DFT results

1. tetragonal WTaSi₄ [No. 123]: MS0 (remark: doubtful: it includes the strain energy of another functional's geometry) energy of formation -0.17 eV per atom
2. tetragonal GaAlCo₁₂Ta₂ [No. 139]: PBEsol calculated band gap 0.00 eV
3. GaTi₄C₃ MAX phase, niobium on the titanium site (3-fold site), 12.5% Nb: r2SCAN+SOC density of states within about 0.4 eV of the Fermi level 0.275 states/eV per atom
4. orthorhombic MoP₂ [No. 36], cadmium on the molybdenum site, 1 in 12: r2SCAN substitution energy 4.29 eV
5. tetragonal Ag₂YSi₂ [No. 139], neutral silicon self-interstitial, 25-atom cell, from the pure elements: MS-PBEl (remark: doubtful: it includes the strain energy of another functional's geometry) defect formation energy 3.59 eV
6. tetragonal In₂Ba₃O₄S₂ [No. 139]: optPBE-vdW (remark: doubtful: it includes the strain energy of another functional's geometry) energy of formation -2.13 eV per atom
7. tetragonal Zn₃S₂Se [No. 115], bromine on the sulfur site (site 2 of 2), 1 in 16: r2SCAN lattice constant a 3.907 Å, lattice constant c 16.52 Å, mean distance from the doped site to its 4 nearest neighbours 2.671 Å, change in volume per atom 2.102 %
8. (110)-oriented monoclinic CuAgLa surface [No. 12], 7.7 Å film: PBEsol density of states within about 0.2 eV of the Fermi level 0.775 states/eV per atom
9. orthorhombic Al₂NiIrMo₁₂ [No. 25], neutral nitrogen interstitial, 32-atom cell: BEEF-vdW density of states within about 0.4 eV of the Fermi level 0.750 states/eV per atom
10. (112̄0)-oriented hexagonal GaNb₄C₂P surface [No. 187], 8.0 Å film: PBEsol work function 3.80 eV
11. (100)-oriented triclinic Cu₃Au₂Pt₂ surface [No. 2], 8.1 Å film: PBEsol work function 5.10 eV
12. ZnTe, vanadium on the zinc site, 6.25% V: revM06 (remark: doubtful) calculated widest gap near the Fermi level 1.849 eV [observed: undoped ZnTe (cubic, F-43m): band gap 2.26 eV (300 K)]